DFT results

Formula & Case & Functional & Remark & Result \\
\hline
HfSiS (001) deposited on SrRuO₃ (101) & - & r²SCAN+rVV10 & - & work of separation 1.23 J/m²; shortest distance across 2.08 Å; contact potential -0.04 eV \\
RuAl (110) deposited on Sc₂S₃ (001) & - & r²SCAN+rVV10 & - & shortest distance across 2.42 Å; interface dipole 0.52 eV \\
Sb₂S₃ (100) deposited on SrH₂ (100) & - & r²SCAN+rVV10 with HSE06 band edges & - & valence offset (film less substrate) 0.64 eV; conduction offset (film less substrate) -1.78 eV \\
Hg₀.₁₈₇₅Cd₀.₈₁₂₅Se₀.₁₂₅Te₀.₈₇₅/MgTe heterostructure, (001) orientation, at the in-plane lattice constant of CdTe & - & HSE06 + SOC & - & electron barrier from the first layer into the second 1.410 eV; hole barrier from the first layer into the second 0.716 eV; calculated first layer's gap 0.808 eV; calculated second layer's gap 2.935 eV \\
LaYO₃ (001) deposited on FeSi (110) & - & r²SCAN+rVV10 with HSE06 band edges & - & valence offset (film less substrate) -3.68 eV; conduction offset (film less substrate) 1.22 eV \\
InₓAl₁₋ₓSb (x = 0.375)/InₓAl₁₋ₓAs (x = 0.8125) heterostructure, (001) orientation, at the in-plane lattice constant of GaSb & - & HSE06 + SOC & - & electron barrier from the first layer into the second -1.156 eV; hole barrier from the first layer into the second 0.524 eV; calculated first layer's gap 1.180 eV; calculated second layer's gap 0.548 eV \\
substitutional Se on the Si site at the C49-TiSi₂(021)/Si(110) interface & 2D concentration of 1.19×10¹⁴ atoms per cm² & r2SCAN & another sort of site lies lower; the contact is strongly strained; an idealized interface; this method failed its lab check & energy relative to the main interface site (in place of Si, in the fourth atomic layer of C49-TiSi2) 0.27 eV; energy relative to the main interface site (in place of Si, in the interior of C49-TiSi2) 1.48 eV \\
RuAl (110) deposited on HfSe₃ (001) & - & r²SCAN+rVV10 & this method failed a lab check: work of separation & work of separation 1.66 J/m² \\
Pm-3m NbIr3(110) on F-43m GaAs(110) & - & r²SCAN+rVV10 with HSE06 band edges & this method failed a lab check: a barrier's change between two metals on one substrate & electron barrier 0.73 eV; hole barrier 0.57 eV \\
KNdS₂ (101̄4) deposited on ZnSnAs₂ (110) & - & r²SCAN+rVV10 with HSE06 band edges & 4f levels left out & valence offset (film less substrate) -1.21 eV; conduction offset (film less substrate) 1.22 eV \\
P42/mnm MgTa2O6(100) on Amm2 BaTiO3(100) & - & r²SCAN+rVV10 & - & work of separation 1.49 J/m²; shortest distance across 1.85 Å; interface dipole 1.20 eV \\
rhombohedral Ga₂O₃ (0001) deposited on tetragonal HfO₂ (001) & - & r²SCAN+rVV10 & - & work of separation 1.28 J/m²; shortest distance across 1.90 Å; interface dipole -0.25 eV \\
film of amorphous Mg₀.₉B₀.₁O₀.₇₆N₀.₁₉ on Ge & - & dielectric-dependent PBE0 & a learned potential made the glass; this method failed its lab check & calculated insulator gap 4.260 eV \\
AlP (110) deposited on SrUO₄ (112̄0) & - & r²SCAN+rVV10 & - & work of separation 1.62 J/m²; shortest distance across 1.77 Å; interface dipole 2.79 eV \\
Fm-3m HfO2(110), distorted by relaxation, on I4/mmm WSi2(101) & - & r²SCAN+rVV10 & an idealized interface; this method failed its lab check & inverse interface capacitance with frozen ions 1.8 m²/F; added equivalent oxide thickness with frozen ions 0.6 Å \\
monolayer MoSi2N4 on PtTe & - & r²SCAN+rVV10 & - & unrelaxed work of separation 0.301 J/m²; spacing 3.512 Å; work function of the contact 4.759 eV; change of vacuum level on adding the sheet -0.175 eV \\
Fm-3m YB12(110) on Fd-3m Ca2Nb2O7(110) & - & r²SCAN+rVV10 & - & shortest distance across 1.45 Å; interface dipole -0.31 eV \\
SrZrO₃/BiYO₃ heterostructure, (001) orientation, at the in-plane lattice constant of BiYO₃ & - & a dielectric-dependent hybrid + SOC & this method failed a lab check: barrier for electrons & electron barrier from the first layer into the second -0.873 eV \\
CaF₂ (110)/Re (0001) interface & - & r²SCAN+rVV10 with HSE06 band edges & - & electron barrier 3.99 eV \\
Pm-3n Nb3Au(110) on Cmcm SrSn(010) & - & r²SCAN+rVV10 & - & work of separation 1.85 J/m²; shortest distance across 2.85 Å; contact potential 2.07 eV \\
Sr-terminated SrVO₃ (001)/Cd (0001) interface & - & r²SCAN+rVV10 & - & work of separation 0.72 J/m²; work of adhesion (at most twice the metal's surface energy) 0.72 J/m² \\
ML BiOBr on a NiSi₂ (111) electrode & - & r²SCAN+rVV10 & - & unrelaxed work of separation 0.255 J/m²; spacing 3.308 Å; work function of the contact 4.679 eV; change of vacuum level on adding the sheet -0.045 eV \\
C substituting for Si at the Ti₅Si₃(0001)/Si(111) interface & 2D concentration of 1.95×10¹⁴ atoms per cm² & r2SCAN & another sort of site lies lower; the contact is strongly strained; a lone dopant may differ; an idealized interface; this method failed its lab check & energy relative to the main interface site (as an interstitial, in the interior of Ti5Si3) -1.08 eV; energy relative to the main interface site (in place of Si, in the interior of Ti5Si3) 3.45 eV \\
TiSi (001) deposited on Bi₂Se₃ (0001) & - & r²SCAN+rVV10 & this method failed a lab check: work of separation & work of separation 0.91 J/m² \\
ML GeSe on a Pd (100) electrode & - & r²SCAN+rVV10 with HSE06 band edges & the sheet didn't stay whole; this method failed a lab check: a barrier's change between two contacts, against spectra & electron barrier 0.819 eV; hole barrier 1.051 eV \\
LaInO₃ (010)/Sb (0001) interface & - & r²SCAN+rVV10 & - & spacing 1.54 Å \\
TaSe₃ (001) deposited on NbPd₃ (101) & - & r²SCAN+rVV10 & - & work of separation 2.27 J/m²; shortest distance across 2.50 Å; contact potential 2.02 eV \\
PbTiO₃/Ba₀.₅Pb₀.₅Sn₀.₂₅Ti₀.₇₅O₃ heterostructure, (001) orientation, at the in-plane lattice constant of PbTiO₃ & - & a dielectric-dependent hybrid + SOC & this method failed a lab check: barrier for electrons & electron barrier from the first layer into the second -0.047 eV \\
PdSb₂ on a SiGe (100) substrate & - & r2SCAN & - & interface energy 0.80 J/m² \\
PdCu on an O-terminated diamond (100) substrate & - & r²SCAN with HSE06 band edges & this method failed its lab check & electron barrier 2.08 eV; hole barrier 3.21 eV \\
P-6m2 TaN(10-11) on Pnma Tl2BeF4(001) & - & r²SCAN+rVV10 with HSE06 band edges & this method failed a lab check: a barrier's change between two metals on one substrate & electron barrier 1.63 eV; hole barrier 3.44 eV \\
LuPd (110) deposited on CaCrO₄ (110) & - & r²SCAN+rVV10 & - & shortest distance across 2.02 Å; interface dipole -1.79 eV \\